Simulation summary

With ωB97M-V//ωB97X-D3(BJ), we obtain for gaseous SnMe(NMe2)2 (name: bis(dimethylamido)(methyl)tin) (remark: spin-contaminated) a N 2p character of the vertically ionized orbital of 32 %, a Sn 5p character of the vertically ionized orbital of 31 %, a Sn 5s character of the vertically ionized orbital of 17 %, a C 2p character of the vertically ionized orbital of 8 %, a H 1s character of the vertically ionized orbital of 8 % and an rms radius of the orbital vacated by ionization without geometry relaxation of 2.2 Å.
With ωB97M-V//ωB97X-D3(BJ), we obtain for gaseous LaCl2(NMe2) (name: dichloro(dimethylamido)lanthanum) a N 2p character of the vertically ionized orbital of 68 %, a H 1s character of the vertically ionized orbital of 17 %, a La 5d character of the vertically ionized orbital of 9 % and an rms radius of the orbital vacated by ionization without geometry relaxation of 1.6 Å.
Calculations on gaseous SiCl(NH2)3 (name: triaminochlorosilane) with ωB97M-V//ωB97X-D3(BJ) yield a N 2p character of the vertically ionized orbital of 95 % and an rms radius of the orbital vacated by ionization without geometry relaxation of 1.9 Å.
With ωB97M-V//ωB97X-D3(BJ), we obtain for gaseous BCl2(NSi2H6) (name: dichloro(disilylamino)borane) a N 2p character of the vertically ionized orbital of 55 %, a H 1s character of the vertically ionized orbital of 25 %, a Cl 3p character of the vertically ionized orbital of 13 % and an rms radius of the orbital vacated by ionization without geometry relaxation of 2.0 Å.
With ωB97M-V//ωB97X-D3(BJ), we obtain for gaseous GeMe3(NHtBu) (name: (tert-butylamino)trimethylgermane) a N 2p character of the vertically ionized orbital of 73 %, a C 2p character of the vertically ionized orbital of 18 % and an rms radius of the orbital vacated by ionization without geometry relaxation of 1.7 Å.
Calculations on gaseous Fe(CO)(NO)2 (name: carbonyldinitrosyliron) with ωB97M-V//ωB97X-D3(BJ) (remark: spin-contaminated) yield a N 2p character of the vertically ionized orbital of 47 %, an O 2p character of the vertically ionized orbital of 31 %, a Fe 3d character of the vertically ionized orbital of 12 %, a C 2p character of the vertically ionized orbital of 6 %, a fraction of the orbital vacated by vertical ionization not spanned by the occupied free-atom shells of 4 % and an rms radius of the orbital vacated by ionization without geometry relaxation of 2.2 Å.
With ωB97M-V//ωB97X-D3(BJ), we obtain for gaseous guan (name: the neutral radical of the N,N'-diisopropyl-2-dimethylamidoguanidinato ligand) a N 2p character of the vertically ionized orbital of 72 %, a H 1s character of the vertically ionized orbital of 13 %, a C 2p character of the vertically ionized orbital of 10 % and an rms radius of the orbital vacated by ionization without geometry relaxation of 1.8 Å.
With ωB97M-V//ωB97X-D3(BJ), we obtain for gaseous TiCp(NH2)3 (name: triamido(cyclopentadienyl)titanium) a N 2p character of the vertically ionized orbital of 65 %, a C 2p character of the vertically ionized orbital of 22 %, a Ti 3d character of the vertically ionized orbital of 10 % and an rms radius of the orbital vacated by ionization without geometry relaxation of 2.1 Å.